First-principles data

ordered AlSb0.75As0.25 in P-43m, cubic, I-on-As substitution, ordered phase of the alloy
functional: hybrid DFT (HSE06)
remark: spin-orbit coupling matters here, and is left out; a charge may not be stable
E(+2/+1) - E_VBM: 1.16 eV
E_CBM - E(+2/+1): 0.26 eV
E(+1/0) - E_VBM: 1.25 eV
E_CBM - E(+1/0): 0.18 eV

Co on Mo's site beside an adatom of H in free-standing monolayer 2H-MoS2
functional: rev-vdW-DF2
remark: such values missed their lab check
E(+2/+1) - E_VBM: -0.58 eV
E_CBM - E(+2/+1): 2.31 eV
(+2/+1) charge transition level relative to the vacuum level: -6.74 eV
E(+1/0) - E_VBM: 0.37 eV
E_CBM - E(+1/0): 1.36 eV
(+1/0) charge transition level relative to the vacuum level: -5.79 eV

Si2CN4 in Aea2, orthorhombic, Bi-on-C substitution
functional: hybrid DFT (HSE06)
remark: spin-orbit coupling matters here, and is left out; the host's gap may be too narrow; this method missed its lab check
E(0/-1) - E_VBM: 2.24 eV
E_CBM - E(0/-1): 3.54 eV

zinc-blende ZnS, Fe-on-Zn substitution
functional: r2SCAN with HSE06 band edges
remark: less sure for a partly filled d or f shell; the host's gap may be too narrow; this method missed its lab check
E(+1/0) - E_VBM: 1.08 eV
E_CBM - E(+1/0): 2.30 eV
E(0/-1) - E_VBM: 2.87 eV
E_CBM - E(0/-1): 0.50 eV
measured: ZnS (phase not stated): defect level above the valence band 1.75 eV (for Fe, single donor (0/+)), defect level above the valence band 2.01 eV (for Fe, donor (0/+), substitutional on cation site)

alpha-Ga2O3 in R-3c, interstitial Ag
functional: DD-RSH-CAM
remark: a lower state may be missing; less sure for a partly filled d or f shell; the host's gap may be too wide; this method missed its lab check
E(+3/+2) - E_VBM: 2.20 eV
E_CBM - E(+3/+2): 3.69 eV
E(+2/+1) - E_VBM: 2.61 eV
E_CBM - E(+2/+1): 3.28 eV

ordered GeSe0.25S0.75 in P-1, triclinic, Au interstitial defect, ordered phase of the alloy
functional: G0W0@r2SCAN + r2SCAN+rVV10 relaxation energies
remark: a lower state may be missing; spin-orbit coupling matters here, and is left out; less sure for a partly filled d or f shell; not converged with the cell's size; not checked against measurements
E(+1/-1) - E_VBM: 1.16 eV

α-quartz SiO2 in P3221, C on Si's site next to N on O's site, in its lowest form at each charge
functional: DD-r2SCAN
remark: not checked against measurements
E(0/-1) - E_VBM: 5.89 eV
rate of change with pressure of E_T − E_V for the (0/-1) level: 18 meV/GPa
shift per unit pressure of the (0/-1) trap depth measured from the conduction band edge, E_C − E_T: 111 meV/GPa

cubic CeO2, Pb-on-Ce substitution
functional: DD-RSH-CAM
remark: spin-orbit coupling matters here, and is left out; r2SCAN misplaces the host's 4f levels; a charge may not be stable
E(+3/+2) - E_VBM: 1.23 eV
E_CBM - E(+3/+2): 3.90 eV

Cr adatom on free-standing monolayer phosphorene
functional: rev-vdW-DF2
remark: the same atoms are lower as another defect; such values missed their lab check
E(+1/0) - E_VBM: 0.24 eV
E_CBM - E(+1/0): 0.54 eV
(+1/0) charge transition level relative to the vacuum level: -4.92 eV

tetragonal SrTiO3, Os-on-Ti substitution, spin-polarized, total moment 2 μB at charge state 0 and 1 μB at charge state -1
functional: HISS
remark: depends on the cell's size; may include a distortion of the host itself; this method missed its lab check
E(0/-1) - E_VBM: 3.45 eV
E_CBM - E(0/-1): 0.61 eV

rock-salt PbSe in Fm-3m, cubic, Ru interstitial defect
functional: r2SCAN+rVV10 with HSE06 band edges
remark: a lower state may be missing; spin-orbit coupling matters here, and is left out; less sure for a partly filled d or f shell; a charge may not be stable; this method missed its lab check
E(+3/+2) - E_VBM: 0.08 eV
E_CBM - E(+3/+2): 0.64 eV
E(+2/+1) - E_VBM: 0.20 eV
E_CBM - E(+2/+1): 0.52 eV

α-Al2O3 in R-3c, rhombohedral, C-on-O substitution
functional: hybrid DFT (HSE06)
remark: the carriers may be the host's own; a charge may not be stable; the host's gap may be too narrow
E(+5/+4) - E_VBM: 0.70 eV
E_CBM - E(+5/+4): 7.42 eV

interstitial Ni in amorphous BN with sp²-hybridized bonding, average of the lowest-energy sites of the cells
functional: DD-PBE0 on r2SCAN geometries
remark: not checked against measurements; the glass is a bond-switching model
E(+2/+1) - E_VBM: 1.19 eV
E(+1/0) - E_VBM: 2.66 eV

monoclinic ZrO2 in P21/c, monoclinic, pair made of a F-on-O substitution and a Nb-on-Zr substitution, minimum-energy configuration at every charge state
functional: DD-r2SCAN
remark: the pair may not be bound; its two charges lie on unlike sites or axes; not checked against measurements
E(+2/+1) - E_VBM: 3.83 eV
rate of change with pressure of E_T − E_V for the (+2/+1) level: 16 meV/GPa
shift per unit pressure of the (+2/+1) trap depth measured from the conduction band edge, E_C − E_T: -14 meV/GPa

ordered Hf0.5Zr0.5O2 in P21, monoclinic, Mn-on-Zr substitution, ordered phase of the alloy
functional: DD-RSH-CAM
remark: less sure for a partly filled d or f shell; a charge may not be stable; this method missed its lab check
E(+1/0) - E_VBM: 1.75 eV
E_CBM - E(+1/0): 4.97 eV
E(0/-1) - E_VBM: 1.75 eV
E_CBM - E(0/-1): 4.97 eV

In3AlAs4 in P-43m, Re on Al's site, an ordered alloy
functional: DD-RSH-CAM
remark: spin-orbit coupling matters here, and is left out; less sure for a partly filled d or f shell
E(+1/0) - E_VBM: 0.56 eV
E_CBM - E(+1/0): 0.60 eV